Simulation summary

Σ5 (210)[001] symmetric tilt grain boundary in fcc Cu, pulled along its normal at 0 K with the lateral lattice held, 30-site bicrystal 3.6 Å across at its narrowest with boundaries 12 Å apart / r2SCAN meta-GGA (remark: not checked against measurements) / change in the ideal tensile strength from the perfect crystal's (that being pulled the same way in its smallest cell) -15.5 %